Simulation summary

hybrid DFT (HSE06) gives C20H12Cl2N2 (P-1, triclinic) a computed lowest direct bandgap of 3.38 eV and a computed E_g^SOC of 3.27 eV.
hybrid DFT (HSE06) gives La2AgGaS5 (Cmc21) a computed lowest direct bandgap of 2.19 eV and a computed E_g^SOC of 2.12 eV.